{"compound": "intralayer N interstitial in free-standing monolayer 2H-MoS₂", "method": "HSE06", "remark": "the same atoms are lower as another defect; such sites, shapes and spins missed their lab check", "total magnetic moment (spin only) in charge state -1 [μB]": 0.0, "nearest-neighbor N–S distance in charge state -1 [Å]": 1.63, "q_Bader(N), charge state -1 [e]": -1.37}
{"compound": "vacant Si site near the interface between a pseudomorphic Si₀.₅Ge₀.₅ layer and its Si(001) substrate", "system": "in the Si₀.₅Ge₀.₅, 7.7 Å away from interface 1, site bonded to 2 germanium and 2 silicon atoms", "method": "HSE06", "remark": "one site in one model", "total spin magnetization in charge state -2 [μB]": 0.00, "shortest interatomic distance across the vacant site, Si-Ge, for charge state q = -2 [Å]": 2.91}
{"compound": "hydrogen interstitial near the interface between monoclinic ZrO₂(001) and amorphous SiO₂", "system": "within monoclinic ZrO₂ at a distance of 4.7 Å from interface 1, attached to 1 O and 3 Zr in charge states +1 and -1, respectively", "method": "HSE06", "remark": "one site in one model", "total spin magnetization in charge state -1 [μB]": 0.00, "d(H–Zr), shortest bond of the H atom, q = -1 [Å]": 2.013, "Q(H) from IAO analysis, charge state -1 [e]": -0.24}
{"compound": "intralayer interstitial Hf in free-standing monolayer HfS₂ (1T phase)", "method": "HSE06", "remark": "the same atoms are lower as another defect; such sites, shapes and spins missed their lab check", "total magnetic moment (spin only) in charge state +2 [μB]": 0.0, "total magnetic moment (spin only) in charge state +1 [μB]": 1, "total magnetic moment (spin only) in charge state 0 [μB]": 0.0}
{"compound": "vacant O site with NH introduced, near the interface of amorphous HfO₂ on amorphous InGaZn₄O₇", "system": "distance from interface 1 into the amorphous InGaZn₄O₇: 0.6 Å", "method": "HSE06", "remark": "one site in one model; the passivant doesn't stay bonded at the defect", "total spin magnetization in charge state +4 [μB]": 0.00}
{"compound": "hydrogen interstitial near the interface between monoclinic HfO₂(001) and amorphous SiO₂", "system": "depth of 3.4 Å in amorphous SiO₂ from interface 2, 1 O neighbor(s) in charge state +1, 1 Si neighbor(s) in charge state -1", "method": "HSE06", "remark": "one site in one model", "total spin magnetization in charge state 0 [μB]": 1, "Q(H) from IAO analysis, charge state 0 [e]": 0.01, "largest atomic Hirshfeld spin population, on H, charge state 0 [μB]": 0.75}
{"compound": "Nb on Zr's site in free-standing monolayer 1T-ZrS2", "method": "HSE06", "remark": "such sites, shapes and spins missed their lab check", "total magnetic moment (spin only) in charge state -1 [μB]": 2, "nearest-neighbor Nb–S distance in charge state -1 [Å]": 2.54, "q_Bader(Nb), charge state -1 [e]": 1.76, "total magnetic moment (spin only) in charge state -2 [μB]": 3, "nearest-neighbor Nb–S distance in charge state -2 [Å]": 2.58, "q_Bader(Nb), charge state -2 [e]": 1.62}
{"compound": "O vacancy near the Al₂O₃/4H-SiC(0001) interface", "system": "interface 2, 4H-SiC (000-1) (C face)/amorphous Al₂O₃, d = 2.2 Å into the Al₂O₃, site bonded to 3 Al atoms", "method": "HSE06", "remark": "one site in one model", "total spin magnetization in charge state +2 [μB]": 0.00, "d(Al–Al), shortest across the vacancy in the +2 charge state [Å]": 3.22}
{"compound": "an adatom of Au on free-standing monolayer GeS (puckered)", "method": "HSE06", "remark": "such sites, shapes and spins missed their lab check", "total magnetic moment (spin only) in charge state +1 [μB]": 0.0, "nearest-neighbor Au–S distance in charge state +1 [Å]": 2.37, "height of the Au atom above the outermost atomic plane (q = +1) [Å]": 0.97, "q_Bader(Au), charge state +1 [e]": -0.04, "total magnetic moment (spin only) in charge state 0 [μB]": 1, "nearest-neighbor Au–S distance in charge state 0 [Å]": 2.50}
{"compound": "interstitial K impurity in a-Si:H with hydrogen concentration of 10 at.%", "system": "charge state +1, averaged over the lowest-energy site in each cell", "method": "r2SCAN", "remark": "a learned potential made the glass", "net magnetic moment (spin) [μB]": 0}
{"compound": "O on Se's site beside a vacancy of Se across the layer in free-standing monolayer 2H-MoSe2", "method": "HSE06", "remark": "such sites, shapes and spins missed their lab check", "total magnetic moment (spin only) in charge state +1 [μB]": 1, "nearest-neighbor O–Mo distance in charge state +1 [Å]": 1.99, "q_Bader(O), charge state +1 [e]": -1.16, "total magnetic moment (spin only) in charge state 0 [μB]": 0.0, "nearest-neighbor O–Mo distance in charge state 0 [Å]": 2.02, "q_Bader(O), charge state 0 [e]": -1.10}
{"compound": "vacant O site near the junction of HfO₂ with the (001) surface of Si", "system": "in amorphous HfO₂, 6.5 Å from interface 1 (HfO₂ on the top Si(001) surface), site bonded to 3 Hf", "method": "HSE06", "remark": "one site in one model", "total spin magnetization in charge state +1 [μB]": 1, "d(Hf–Hf), shortest across the vacancy in the +1 charge state [Å]": 3.36, "largest atomic Hirshfeld spin population, on Hf, charge state +1 [μB]": 0.27}
{"compound": "O monovacancy close to the am-Al₂O₃/beta-Ga₂O₃(-201) heterointerface", "system": "layer: amorphous Al₂O₃, distance from interface 2: 1.0 Å, bonded atoms: 3 Al", "method": "HSE06", "remark": "one site in one model", "total spin magnetization in charge state +2 [μB]": 0.00, "d(Al–Al), shortest across the vacancy in the +2 charge state [Å]": 3.38}
{"compound": "H_i near the o-Hf₀.₅Zr₀.₅O₂(100)/a-SiO₂ interface", "system": "2.8 Å from interface 2 in a-SiO₂, bonded to 1 O for q = +1 and to 1 Si + 1 Zr for q = -1", "method": "HSE06", "remark": "one site in one model; its depth differs with its charge", "total spin magnetization in charge state -1 [μB]": 0.00, "d(H–Si), shortest bond of the H atom, q = -1 [Å]": 1.623, "Q(H) from IAO analysis, charge state -1 [e]": -0.28}
{"compound": "interstitial H near SiO₂ on Si-strained Si₀.₅Ge₀.₅(001)", "system": "8.4 Å into Si₀.₅Ge₀.₅ from interface 1, bonded to 1 Ge + 1 Si at charge +1 and to 1 Si at charge -1", "method": "HSE06", "remark": "one site in one model", "total spin magnetization in charge state 0 [μB]": 1, "d(H–Si), shortest bond of the H atom, q = 0 [Å]": 1.584, "Q(H) from IAO analysis, charge state 0 [e]": -0.10, "largest atomic Hirshfeld spin population, on Ge, charge state 0 [μB]": 0.23}
{"compound": "Be on In's site in free-standing monolayer InSe", "method": "HSE06", "remark": "such sites, shapes and spins missed their lab check", "total magnetic moment (spin only) in charge state -1 [μB]": 0.0, "nearest-neighbor Be–Se distance in charge state -1 [Å]": 2.28, "q_Bader(Be), charge state -1 [e]": 1.53}
{"compound": "vacant Mo site in free-standing monolayer 2H-MoTe₂", "method": "HSE06", "remark": "may be a broken-symmetry spin state; such sites, shapes and spins missed their lab check", "total magnetic moment (spin only) in charge state -1 [μB]": 1}
{"compound": "interstitial W inside the layer in free-standing monolayer WSe2 (2H) under 4% biaxial tension", "method": "HSE06", "remark": "may be a broken-symmetry spin state; such sites, shapes and spins missed their lab check", "total magnetic moment (spin only) in charge state -1 [μB]": 1}
{"compound": "a Ga dangling bond (backed by three N) with Si in place of the Ga near the interface of Al2O3 on Al0.25Ga0.75N(0001)", "system": "0.8 Å into the Al0.25Ga0.75N from interface 1, the Ga face, (0001), of Al0.25Ga0.75N against Al2O3", "method": "HSE06", "remark": "one site in one model", "total spin magnetization in charge state +1 [μB]": 1, "d(Si–N), shortest bond of the Si atom, q = +1 [Å]": 1.791, "Q(Si) from IAO analysis, charge state +1 [e]": 1.11, "largest atomic Hirshfeld spin population, on Si, charge state +1 [μB]": 0.55}
{"compound": "near-interface V_N in a pseudomorphic Al₀.₂₅Ga₀.₇₅N/GaN(0001) heterostructure", "system": "3.5 Å into the Al₀.₂₅Ga₀.₇₅N from interface 1, the Ga-face (0001) of GaN against Al₀.₂₅Ga₀.₇₅N, site bonded to 1 Al + 3 Ga", "method": "HSE06", "remark": "one site in one model", "total spin magnetization in charge state +1 [μB]": 0.00, "d(Ga–Ga), shortest across the vacancy in the +1 charge state [Å]": 3.17}
{"compound": "interstitial H near the interface of SiO2 on the polar faces of 4H-SiC", "system": "1.1 Å into the amorphous SiO2 from interface 2, the C face, (000-1), of 4H-SiC against SiO2, bonded to 1 O at charge +1, bonded to 1 O at charge -1", "method": "HSE06", "remark": "one site in one model; the H stays a proton, with its electrons on the stack's own atoms; its depth differs with its charge", "total spin magnetization in charge state -1 [μB]": 0.00, "d(H–O), shortest bond of the H atom, q = -1 [Å]": 0.960, "Q(H) from IAO analysis, charge state -1 [e]": 0.40}
{"compound": "an O vacancy with added N near the interface of amorphous Al2O3 on amorphous SiO2", "system": "0.6 Å into the amorphous Al2O3 from interface 1", "method": "HSE06", "remark": "one site in one model", "total spin magnetization in charge state -1 [μB]": 0.00, "d(N–Si), shortest bond of the N atom, q = -1 [Å]": 1.67, "Q(N) from IAO analysis, charge state -1 [e]": -1.15}
{"compound": "an O vacancy with added 2 H near the interface of amorphous HfO2 on amorphous In3GaZn2O8", "system": "0.0 Å into the amorphous HfO2 from interface 2", "method": "HSE06", "remark": "one site in one model", "total spin magnetization in charge state 0 [μB]": 0.00}
{"compound": "an O vacancy with added 2 H near the interface of amorphous HfO2 on amorphous InGa3Zn2O8", "system": "2.0 Å into the amorphous HfO2 from interface 1", "method": "HSE06", "remark": "one site in one model", "total spin magnetization in charge state 0 [μB]": 0.00}
{"compound": "an O vacancy near the interface of orthorhombic Hf0.5Zr0.5O2(100) on amorphous Al2O3", "system": "0.0 Å into the amorphous Al2O3 from interface 1, at a site bonded to 2 Al + 1 Hf + 1 Zr", "method": "HSE06", "remark": "one site in one model", "total spin magnetization in charge state -1 [μB]": 1, "d(Al–Al), shortest across the vacancy in the -1 charge state [Å]": 2.87, "largest atomic Hirshfeld spin population, on Zr, charge state -1 [μB]": 0.54}
{"compound": "Bi_N in free-standing monolayer h-BN", "method": "HSE06", "remark": "such sites, shapes and spins missed their lab check", "total magnetic moment (spin only) in charge state +1 [μB]": 1, "nearest-neighbor Bi–B distance in charge state +1 [Å]": 2.33, "q_Bader(Bi), charge state +1 [e]": 0.28, "total magnetic moment (spin only) in charge state 0 [μB]": 0.0, "nearest-neighbor Bi–B distance in charge state 0 [Å]": 2.31, "q_Bader(Bi), charge state 0 [e]": 0.09}
{"compound": "near-interface W_Ga plus H in an a-Al₂O₃/a-InGaZnO₄ stack", "system": "distance from interface 1 into the amorphous InGaZnO₄: 6.7 Å", "method": "HSE06", "remark": "one site in one model", "total spin magnetization in charge state +4 [μB]": 0.00}
{"compound": "an O vacancy with added S near the interface of amorphous HfO2 on amorphous InGaZnO4", "system": "0.8 Å into the amorphous InGaZnO4 from interface 1", "method": "HSE06", "remark": "one site in one model", "total spin magnetization in charge state 0 [μB]": 0.00, "d(S–Ga), shortest bond of the S atom, q = 0 [Å]": 2.237, "Q(S) from IAO analysis, charge state 0 [e]": -0.59}
{"compound": "silicon dangling bond with two Si neighbors and one O neighbor, near the interface between Si(001) and HfSiO₄", "system": "0.7 Å into the silicon from its upper (001) interface with HfSiO₄ (interface 1)", "method": "HSE06", "remark": "one site in one model", "total spin magnetization in charge state -1 [μB]": 0.00, "d(Si–O), shortest bond of the Si atom, q = -1 [Å]": 1.784, "Q(Si) from IAO analysis, charge state -1 [e]": 0.11}
{"compound": "one B atom on free-standing pristine monolayer h-BN", "system": "at the transition state for passing through", "method": "HSE06-D3(BJ) on r2SCAN+rVV10 geometries", "remark": "bonds of the sheet break open; changing places with one of the sheet's atoms may be far easier", "net spin moment [μB]": 1, "calculated occupied–unoccupied gap at the Brillouin-zone centre (72-atom periodic sheet) [eV]": 1.68}
{"compound": "one O atom on defective freestanding ML h-BN (single V_B)", "system": "activated complex for permeation", "method": "r2SCAN+rVV10", "remark": "a lower path may be missing", "net spin moment [μB]": 1}
{"compound": "W-substitutional Ir in freestanding ML 2H-WS₂", "method": "HSE06", "remark": "such sites, shapes and spins missed their lab check", "total magnetic moment (spin only) in charge state 0 [μB]": 1, "nearest-neighbor Ir–S distance in charge state 0 [Å]": 2.28, "q_Bader(Ir), charge state 0 [e]": 0.27, "total magnetic moment (spin only) in charge state -1 [μB]": 0.0, "nearest-neighbor Ir–S distance in charge state -1 [Å]": 2.29, "q_Bader(Ir), charge state -1 [e]": 0.27}